Simulation summary

[HSE06 hybrid DFT] ThCdNAs (space group R-3m), neutral Cd-on-Th antisite, 32-atom cell: calculated gap between filled and empty levels = 0.000 eV
[r2SCAN meta-GGA] Ti2Mo6CN3 (space group #5), neutral Mo_Ti, vs. pure elements, 36 atoms/cell: formation energy = 1.5 eV
[r2SCAN meta-GGA] Zr2RhCo (space group Cmcm): density of states within about 0.4 eV of the Fermi level = 0.580 states/eV per atom, shear modulus (Hill average) = 54.38 GPa, Young's modulus (Hill average) = 146.8 GPa, Poisson's ratio (Hill average) = 0.350, longitudinal speed of sound in a polycrystal = 5.325 km/s, transverse speed of sound in a polycrystal = 2.557 km/s
[GGA-PBEsol] Na2AgCl3 (space group #139): mean electron effective mass = 0.37 m_e
[HSE06 hybrid DFT] Ga5P3As2 (space group #8), (010)-oriented surface, film thickness 5.9 Å: ionization energy = 5.7 eV
[HSE06 hybrid DFT] AuCu5Sn4 (space group P1): density of states within about 0.4 eV of the Fermi level = 0.259 states/eV per atom
[r2SCAN meta-GGA] Sr2CoReO6 (space group P21/c), neutral Co-on-Sr antisite, 40-atom cell (remark: not the ground state; doubtful): calculated gap between filled and empty levels = 0.000 eV
[HSE06 hybrid DFT] Na2InGaSe4 (space group #82), (100)-oriented surface, film thickness 10.1 Å: mean distance to the nearest neighbour = 2.531 Å, distance between the film's outermost nuclei = 10.19 Å, shortest distance between two atoms = 2.319 Å
[r2SCAN meta-GGA] CdHg2S2Se (space group #36), P_S, 1 of 12 replaced: lattice constant a = 12.69 Å, lattice constant b = 7.316 Å, lattice constant c = 6.949 Å, mean distance from the doped site to its 4 nearest neighbours = 2.461 Å, change in volume per atom = -0.229 %
[GGA-PBEsol] Pb2Sn4TeSSe4 (space group #65): volume = 28 Å³/atom
[mBEEF] NiPdZn10 (space group #44): calculated band gap = 0.0 eV
[r2SCAN meta-GGA] CuAl5 (space group #123), (101)-oriented surface, film thickness 8.2 Å: work function = 3.9 eV
[HSE06 hybrid DFT] MnBiS2Br (space group C2/m), neutral Mn vacancy (next to 4 Br and 2 S), 30-atom cell (remark: not the ground state): calculated widest gap near the Fermi level = 1.212 eV, calculated gap between filled and empty levels = 0.000 eV, net spin moment of the cell = 23 μB, largest spin moment on one atom = 4.474 μB
[GGA-PBEsol] Sc4Ge2O (space group #139), (100)-oriented surface, film thickness 8.3 Å: surface energy = 1.3 J/m2
[r2SCAN meta-GGA] Si3Ge5O16 (space group #1): mean distance from Ge to its 4 nearest neighbours = 1.737 Å
[GW (G0W0@r2SCAN)] InSiTe3 (space group #162), nanosheet, 1L nanosheet: calculated smallest direct gap = 1.996 eV